Simulation summary

[PW6B95-D3(BJ)//ωB97X-D3(BJ)] exit-channel complex of the gas-phase SiHCl3 + NH2 → SiCl3 + NH3 abstraction, doublet state (remark: not checked against measurements): H_rel (298 K, separated reactants as zero) = -100.2 kJ mol⁻¹
[r2SCAN-D4//ωB97X-D3(BJ)] reactant complex (RC) for C6H5NH2 + Si(OH)(OSiH3)3 → H2O + Si(OSiH3)3(NHC6H5) in the gas phase, singlet; second reactant: a molecular model of a lone silanol; surface modeled: silica (remark: not checked against measurements): H_rel (298 K, separated reactants as zero) = -28.2 kJ mol⁻¹
[r2SCAN-D4//ωB97X-D3(BJ)] product adduct in the gas-phase ligand-exchange reaction of MoF6 with Al(C2H5)3 to give Mo(C2H5)F5 and Al(C2H5)2F, S = 0 (remark: not checked against measurements): H_rel (298 K, separated reactants as zero) = -184.0 kJ mol⁻¹
[PBE0-D3(BJ)//ωB97X-D3(BJ)] reactant complex of the gas-phase oxidative addition Rh(C2H4)Cp + CH4 → RhH(C2H4)(CH3)Cp, S = 0 (remark: not checked against measurements): H_rel (298 K, separated reactants as zero) = -32.0 kJ mol⁻¹
[ωB97M-V//ωB97X-D3(BJ)] intermediate minimum on the potential energy surface for the gas-phase ligand exchange HfCl4 + Al(C2H5)3 → Hf(C2H5)Cl3 + Al(C2H5)2Cl, singlet state, old and new bonds both present (remark: not checked against measurements): H_rel (298 K, separated reactants as zero) = -87.8 kJ mol⁻¹
[PW6B95-D3(BJ)//ωB97X-D3(BJ)] reactant complex of the gas-phase reaction C6H5NH2 + Si(OH)3(Si(OH)3) → SiH(OH)3 + Si(OH)3(NHC6H5), singlet; second reactant: a molecular model of an oxygen vacancy, which is an Si-Si bond; surface modeled: silica (remark: not checked against measurements): H_rel (298 K, separated reactants as zero) = -43.8 kJ mol⁻¹
[ωB97M-V//ωB97X-D3(BJ)] the reactant complex of the gas-phase oxidative addition Rh(MeCp) + NH3 → RhH(MeCp)(NH2), triplet (remark: not checked against measurements): H_rel (298 K, separated reactants as zero) = -100.1 kJ mol⁻¹
[ωB97M-V//ωB97X-D3(BJ)] reactant adduct in the vapor-phase ligand-exchange step SiHCl3 + AlCl3 → SiCl4 + AlHCl2, S = 0 (remark: not checked against measurements): H_rel (298 K, separated reactants as zero) = -36.6 kJ mol⁻¹
[PBE0-D3(BJ)//ωB97X-D3(BJ)] entrance-channel complex of the gas-phase Rh(CH2CHCH2)(CO) + Si2H6 → Rh(CH2CHCH2)(SiH3)2(CO) oxidative addition, S = 0 (remark: not checked against measurements): H_rel (298 K, separated reactants as zero) = -150.3 kJ mol⁻¹
[ωB97M-V//ωB97X-D3(BJ)] intermediate of the gas-phase reaction RuO4 + Si(NH2)3 → RuO3 + Si(O)(NH2)3, doublet, with both the old and the new bonds; second reactant: a molecular model of a K centre, which is a threefold Si with an unpaired electron; surface modeled: silicon nitride (remark: not checked against measurements): H_rel (298 K, separated reactants as zero) = -423.1 kJ mol⁻¹
[ωB97M-V//ωB97X-D3(BJ)] intermediate of the gas-phase ligand exchange Ru(Me-amd)2(CO)2 + Al(CH3)3 → Ru(Me-amd)(CH3)(CO)2 + Al(Me-amd)(CH3)2, singlet, with both the old and the new bonds; Me-amd: N,N'-dimethylacetamidinate (remark: not checked against measurements): H_rel (298 K, separated reactants as zero) = -90.3 kJ mol⁻¹
[r2SCAN-D4//ωB97X-D3(BJ)] intermediate minimum on the potential energy surface for the gas-phase ligand exchange NbF5 + AlCl3 → NbClF4 + AlCl2F, singlet state, old and new bonds both present (remark: not checked against measurements): H_rel (298 K, separated reactants as zero) = -119.2 kJ mol⁻¹
[PBE0-D3(BJ)//ωB97X-D3(BJ)] exit-channel complex of the gas-phase TiCl4 + SiCl3 → TiCl3 + SiCl4 abstraction, doublet state (remark: not checked against measurements): H_rel (298 K, separated reactants as zero) = -103.1 kJ mol⁻¹
[PW6B95-D3(BJ)//ωB97X-D3(BJ)] the product complex of the gas-phase reaction HfCp2Cl2 + SiF(OH)(OSiH3)2 → Hf(OSiF(OSiH3)2)CpCl2 + CpH, singlet; second reactant: a molecular model of a silanol beside a fluoride; surface modeled: silica (remark: not checked against measurements): H_rel (298 K, separated reactants as zero) = -47.1 kJ mol⁻¹
[PBE0-D3(BJ)//ωB97X-D3(BJ)] reactant complex (RC) of the protolysis TiI4(g) + CH3OH(g) → Ti(CH3O)I3(g) + HI(g), S = 0 (remark: not checked against measurements): H_rel (298 K, separated reactants as zero) = -40.9 kJ mol⁻¹
[r2SCAN-D4//ωB97X-D3(BJ)] SiH3N(CH3)2···Cl pre-reaction complex for gas-phase abstraction leading to SiH3N(CH2)(CH3) + HCl, doublet state (remark: not checked against measurements): H_rel (298 K, separated reactants as zero) = -111.7 kJ mol⁻¹
[ωB97M-V//ωB97X-D3(BJ)] product adduct in the gas-phase ligand-exchange reaction of NbBr5 with AlH(CH3)2 to give NbHBr4 and Al(CH3)2Br, S = 0 (remark: not checked against measurements): H_rel (298 K, separated reactants as zero) = -155.0 kJ mol⁻¹
[ωB97M-V//ωB97X-D3(BJ)] reactant complex (RC) of the protolysis CuCl(g) + CH3OH(g) → Cu(CH3O)(g) + HCl(g), S = 0 (remark: not checked against measurements): H_rel (298 K, separated reactants as zero) = -114.4 kJ mol⁻¹
[PBE0-D3(BJ)//ωB97X-D3(BJ)] entrance-channel complex of the gas-phase Zn(CH3)2 + OH → Zn(CH2)(CH3) + H2O abstraction, doublet state (remark: not checked against measurements): H_rel (298 K, separated reactants as zero) = -128.6 kJ mol⁻¹
[r2SCAN-D4//ωB97X-D3(BJ)] intermediate of the gas-phase ligand exchange Pt(CH3)2(cod) + Si2H6 → PtH(CH3)(cod) + CH3SiH2SiH3, singlet, whose only reacting bonds are the old Pt-C and the new Pt-H; cod: 1,5-cyclooctadiene (remark: not checked against measurements): H_rel (298 K, separated reactants as zero) = 2.3 kJ mol⁻¹
[PW6B95-D3(BJ)//ωB97X-D3(BJ)] pre-reaction complex of the gas-phase silylation AlF3 + SiH2Cl2 → Al(SiHCl2)F2 + HF, S = 0 (remark: not checked against measurements): H_rel (298 K, separated reactants as zero) = -60.4 kJ mol⁻¹
[PBE0-D3(BJ)//ωB97X-D3(BJ)] reactant complex of the gas-phase abstraction Ru(EtCp)(dmpd) + CH3 → Ru(cyclo[C(CH2CH2)CHCHCHCH])(dmpd) + CH4, doublet; dmpd: 2,4-dimethylpentadienyl (remark: not checked against measurements): H_rel (298 K, separated reactants as zero) = -26.8 kJ mol⁻¹
[PBE0-D3(BJ)//ωB97X-D3(BJ)] the reactant complex of the gas-phase protolysis RhCl3 + N2H4 → Rh(NH2NH)Cl2 + HCl, singlet (remark: not checked against measurements; a ground state's spin is unsure): H_rel (298 K, separated reactants as zero) = -189.4 kJ mol⁻¹
[PBE0-D3(BJ)//ωB97X-D3(BJ)] reactant complex of the gas-phase ligand exchange Ir(EtCp)(cod) + Al(CH3)3 → Ir(CH3)(cod) + Al(EtCp)(CH3)2, singlet; cod: 1,5-cyclooctadiene (remark: not checked against measurements): H_rel (298 K, separated reactants as zero) = -36.6 kJ mol⁻¹